Simulation summary

[DFT-PBE] ordered PbSn2Se1.5Te1.5 (P2/m), neutral selenium antisite on the lead site (next to 4 Se and 2 Te), 24-atom supercell: theoretical ε(lowest unoccupied) − ε(highest occupied) = 0.000 eV
[rev-vdW-DF2] ordered Hf0.5Ti0.5C (P4/mmm), vanadium-on-titanium substitution, 1 out of 8: density of states within about 0.4 eV of the Fermi energy = 0.186 states/eV per atom
[PET-OMat-S (machine-learned potential)] In3P2As (Pmm2), neutral indium vacancy (site 1 of 4), relative to the pure elements, supercell of 24 atoms: E_f = 3.7 eV
[DFT-PBE] GeTiO3 (R-3): formation energy from the elements = -2.3 eV per atom
[DFT (LDA)] InAlGa2As4 (P-42m): atomic volume = 23 Å³ per atom
[optB88-vdW] AuGaTe2 (P3m1), (11-20) surface, 4.4 Å film: theoretical band gap = 1.5 eV
[PBEsol+D3(BJ)] Ti2O3 (R-3c), (0001) surface, 4.6 Å film: density of states within about 0.2 eV of the Fermi energy = 0.609 states/eV per atom
[DFT (r2SCAN)] ordered Hf0.5Ti0.5O2 (Pmc2_1), neutral interstitial oxygen, 24-atom supercell: largest atomic shift in the host crystal = 0.774 Å
[DFT (r2SCAN)] LiNbO3-type FeInO3 (remark: not the ground state): lattice parameter along the a axis = 5.304 Å, unit-cell edge length c = 14.13 Å
[SevenNet-l3i5 (machine-learned potential)] hafnium niobium nitride (Hf3NbN4) (Pm-3m) (remark: doubtful: the cell and its end members may not have kept one structure): mixing energy relative to HfN and NbN in the Fm-3m structure = -21.80 meV per atom
[HSE06@PBE] rock-salt thallium(I) bromide (110) (Fm-3m), 4.6 Å slab: theoretical minimum direct band gap = 4.264 eV [lab value: bulk TlBr (CsCl structure, Pm-3m): smallest direct gap 3.02 eV (4.2 K, X6+ to X6-)]
[DFT-PBE] ordered PtGe0.5Si0.5 (100) (Pmn2_1), 5.4 Å slab: vacuum work function = 4.7 eV
[DFT-PBE] platinum indium phosphide (Pt5InP) (P4/mmm), aluminum-on-indium substitution, 1 out of 4: lattice parameter along the a axis = 3.981 Å, unit-cell edge length c = 7.035 Å, average distance from the dopant site to its 12 nearest neighbors = 2.813 Å, atomic volume change ΔΩ/Ω_0 = -1.295 %
[MACE-MPA-0 (machine-learned potential)] ordered Sn0.5Si0.25Ge0.25O2 (Pmmm): atomic volume = 11 Å³ per atom
[DFT (LDA)] strontium gold silicide (SrAuSi3) (I4mm), (100) surface, 4.4 Å slab: density of states within about 0.2 eV of the Fermi energy = 0.562 states/eV per atom
[DFT-PBEsol] ordered W0.5Mo0.5Ge0.5Si1.5 (010) (Amm2), 4.6 Å slab: vacuum work function = 4.5 eV